Simulation summary

CaAu [Pnma, #62]; DFT (r2SCAN); volume 25.1 Å³ per atom
Ba5Ca [C2/m, #12]; DFT (r2SCAN); volume 63.3 Å³ per atom
ScZrCoRu [P4mm, #99]; DFT (r2SCAN); volume 16.5 Å³ per atom
BaNi3 [P63/mmc]; DFT (r2SCAN); volume 19.2 Å³ per atom
Ba6As2PCl3 [C2/m, #12]; r2SCAN+rVV10; volume 35.5 Å³ per atom
Rb3K2NpO6 [C2/m, #12]; DFT (r2SCAN); volume 19.2 Å³ per atom
KNaZnTe2 [C2/c, #15]; r2SCAN+rVV10; volume 33.4 Å³ per atom
CsH2I [Pmmn]; r2SCAN+rVV10; volume 30.1 Å³ per atom
Mg3Pd2AuIn3 [P-62m]; DFT (r2SCAN); volume 18.7 Å³ per atom
TaNbAl6 [P4/mmm]; DFT (r2SCAN); volume 15.7 Å³ per atom
Mg8NiIn5 [I-4, #82]; DFT (r2SCAN); volume 22.5 Å³ per atom
La3BiCu2O8 [P4mm, #99]; r2SCAN+U; volume 14.2 Å³ per atom